We ran DFT-r2SCAN on tetragonal Pb4CaO5 (lead calcium oxide) (#87) and found that its hole conductivity effective mass (directional harmonic mean) is 0.650 mₑ, its G_VRH is 25.30 GPa, its isotropic Young's modulus in the Voigt–Reuss–Hill (VRH) scheme is 64.19 GPa, its elastic stiffness coefficient c11 is 65.79 GPa and its elastic stiffness coefficient c12 is 16.89 GPa.
When cubic titanium monoantimonide (#198) (on the lattice of ZrSb) is calculated with DFT-HSE06, the theoretical bandgap is 0.0 eV.
We ran DFT-HSE06 on orthorhombic CuAu3Ag2In4Sn2 (#38) (remark: doubtful: it includes the strain energy of another functional's geometry) and found that its total-energy difference E − E(ordered Fmm2) is 3.492 meV/atom.
We ran DFT-HSE06 on monoclinic Na4Ag2I5Cl (#12) and found that its theoretical bandgap is 3.2 eV.
When tetragonal Ru-Pt-Ni-Al compound Ru2PtNiAl4 (#99) is calculated with TM, the density of electronic states g(E) within roughly 0.2 eV on either side of the Fermi level is 0.424 states/eV per atom.
When monoclinic zirconium oxide (-1.5% uniaxial strain along [001]) is calculated with DFT-r2SCAN (remark: doubtful), the hole conductivity effective mass (directional harmonic mean) is 2.934 mₑ.
When orthorhombic GeSi5 (#21) (+1.5% biaxial strain in the (001) plane) is calculated with rSCAN, the theoretical minimum direct band gap is 0.631 eV.
When Pd12NiSn3 (P4/mmm) is calculated with DFT-PBEsol, the enthalpy of formation is -0.4 eV per atom.
We ran r2SCAN+rVV10 on tetragonal Cr-Ag compound CrAg3 (#139) and found that its theoretical bandgap is 0.0 eV.
When tetragonal RbBaCl3 (rubidium barium chloride) (#127) is calculated with rSCAN, the CBM effective mass is 0.46 mₑ.
We ran DFT-r2SCAN on CsCl-type IrAl and found that its V/N is 13 Å3/atom.
We ran OFR2 on Fe3Pt2Ni (P3m1) (remark: doubtful: it includes the strain energy of another functional's geometry) and found that its enthalpy of formation is 0.0 eV per atom.
When Sr2CoBiO6 (I4/m) is calculated with DFT-PBEsol, the enthalpy of formation is -1.8 eV per atom.
When orthorhombic iron tetraboride (#58) is calculated with DFT (LDA), the density of electronic states g(E) within roughly 0.2 eV on either side of the Fermi level is 0.380 states/eV per atom.
We ran TPSS on orthorhombic Sn2Si4C3Ge3 (#25) (+2% biaxial strain in the (010) plane) and found that its density of electronic states g(E) within roughly 0.4 eV on either side of the Fermi level is 0.039 states/eV per atom.
We ran DFT-r2SCAN on tetragonal CaCuOTe (#129) (remark: doubtful) and found that its density of electronic states g(E) within roughly 0.2 eV on either side of the Fermi level is 0.755 states/eV per atom.
We ran DFT-PBEsol on monoclinic Tl2Te5 (thallium telluride) (#12) and found that its lattice parameter along the a axis is 10.91 Å, its unit-cell parameter b is 8.502 Å, its density is 7.599 g/cc, its mean distance to the closest neighbouring atom is 3.061 Å and its conventional unit-cell parameter β is 114.3 °.
When monoclinic Hf4ZrS10 (hafnium zirconium sulfide) (#12) (+1.5% shear strain between [010] and [001]) is calculated with HSE06+D3(BJ), the theoretical minimum direct band gap is 1.800 eV.
When TiPt2Al (P4/mmm) is calculated with DFT-PBEsol, the θ_D from elastic constants is 338.1 K.
When orthorhombic Co-Pd-Ni compound Co4PdNi (#38) is calculated with DFT-PBEsol, the V/N is 11 Å3/atom.
We ran DFT-PBEsol on rhombohedral In5Ga2As2Sb5 (#160) and found that its density of electronic states g(E) within roughly 0.4 eV on either side of the Fermi level is 0.070 states/eV per atom.
When trigonal Pd-Ni-Ag-Sn compound PdNi6Ag3Sn2 (#164) is calculated with SOGGA, the density of electronic states g(E) within roughly 0.4 eV on either side of the Fermi level is 0.824 states/eV per atom.
We ran optB88-vdW on rhombohedral Sc-Ir-Sn compound Sc2Ir3Sn2 (#160) (remark: doubtful: it includes the strain energy of another functional's geometry) and found that its enthalpy of formation is -0.6 eV per atom.
We ran MACE-MPA-0 (machine-learned potential) on tetragonal La2CdZnP2O2 (#115) (on the lattice of La2CdZnAs2O2) and found that its bulk modulus B_0 is 60 GPa.